- CaCd2P2(10-11) deposited on Ca2AsI(0001), fit 2: r²SCAN+rVV10 work of separation 0.260 J/m², shortest distance across 3.31 Å, interface dipole 0.0330 eV
- nickel ditelluride (0001) deposited on Hf3Ge2(110): r²SCAN+rVV10 work of separation 2.27 J/m², shortest distance across 2.66 Å, contact potential 0.259 eV
- P213 CoSi(100) on Fm-3m MnO(100): r²SCAN+rVV10 (remark: this method failed a lab check: work of separation) work of separation 2.05 J/m²
- P-62m Yb3Si5(10-10) on I4/mmm La2O2Te(101): r²SCAN+rVV10 (remark: this method failed a lab check: work of separation) work of separation 1.34 J/m²
- neodymium oxyselenide (01-11) deposited on tin dioxide (100): r²SCAN+rVV10 work of separation 0.905 J/m², shortest distance across 2.05 Å, interface dipole -1.15 eV
- aluminum(111) deposited on rhombohedral alumina(11-23), fit 2: r²SCAN+rVV10 (remark: this method failed a lab check: work of separation) work of separation 1.41 J/m²
- dicalcium germanide (001) deposited on dicalcium silicide (001): r²SCAN+rVV10 work of separation 1.68 J/m², shortest distance across 2.97 Å, interface dipole 0.0533 eV
- yttrium scandate (100) deposited on cubic lanthanum oxide (110), fit 2: r²SCAN+rVV10 work of separation 1.48 J/m², shortest distance across 2.07 Å, interface dipole 1.71 eV
- barium sulfide (100) deposited on cadmium diphosphide (010): r²SCAN+rVV10 work of separation 0.570 J/m², shortest distance across 2.50 Å, interface dipole -1.05 eV
- F-43m InSb(110) on I-4 BAsO4(100): r²SCAN+rVV10 work of separation 0.432 J/m², shortest distance across 2.36 Å, interface dipole -0.0601 eV
- Mo3B2(100) deposited on Co2Al9(001): r²SCAN+rVV10 work of separation 4.88 J/m², shortest distance across 2.10 Å, contact potential -0.518 eV
- BaAgSb(0001) deposited on KDyS2(0001), fit 2: r²SCAN+rVV10 work of separation 1.20 J/m², shortest distance across 3.00 Å, interface dipole 2.15 eV
- iridium triarsenide (100) deposited on silicon(100): r²SCAN+rVV10 work of separation 2.28 J/m², shortest distance across 2.31 Å, interface dipole 0.671 eV
- dysprosium(10-10) deposited on SrN6(001): r²SCAN+rVV10 (remark: this method failed a lab check: work of separation) work of separation 2.76 J/m²
- LaPd3(110) deposited on FeCo(110): r²SCAN+rVV10 work of separation 3.80 J/m², shortest distance across 2.49 Å, contact potential -0.660 eV
- LaRh(010) deposited on copper niobium sulfide (110): r²SCAN+rVV10 (remark: this method failed a lab check: work of separation) work of separation 1.47 J/m²